Simulation summary

Calculations on rhombohedral Li3SrOsN3 [R-3] with r2SCAN meta-GGA yield a largest atomic moment of 0.37 μB, a magnetisation of 0.00 T and a lead of parallel spins over the best other order of -18 meV per magnetic atom. Calculations on tetragonal Gd2Rh6B [P4/mmm] with r2SCAN meta-GGA yield a largest atomic moment of 7.01 μB, a magnetisation of 1.18 T, a size of the spin polarisation at Fermi level of 8 % and a lead of parallel spins over the best other order of 1 meV per magnetic atom. With r2SCAN meta-GGA, we obtain for hexagonal KNi5 [P6/mmm] a largest atomic moment of 0.78 μB, a magnetisation of 0.47 T, a size of the spin polarisation at Fermi level of 82 % and a lead of parallel spins over the best other order of 44 meV per magnetic atom. With r²SCAN+U, we obtain for orthorhombic Ni2GaO4 [Imma] a largest atomic moment of 1.73 μB, a magnetisation of 0.17 T, a size of the spin polarisation at Fermi level of 100 % and a lead of parallel spins over the best other order of -26.9 meV per magnetic atom. With r²SCAN+U, we obtain for tetragonal nickel(II) niobate [P4_2/mnm] a largest atomic moment of 1.70 μB, a magnetisation of 0.00 T and a lead of parallel spins over the best other order of -4.2 meV per magnetic atom. Calculations on CsCuUTe3 [Cmcm] with r²SCAN+rVV10 yield a largest atomic moment of 2.17 μB, a magnetisation of 0.00 T and a lead of parallel spins over the best other order of -6 meV per magnetic atom. Calculations on tetragonal CsCo2F7 [P4/mbm] with r2SCAN meta-GGA yield a largest atomic moment of 3.06 μB, a magnetisation of 0.00 T and a lead of parallel spins over the best other order of -49 meV per magnetic atom. Calculations on rhombohedral Mg2NiIrO6 [R3] with r²SCAN+U yield a largest atomic moment of 1.56 μB and a magnetisation of 0.11 T.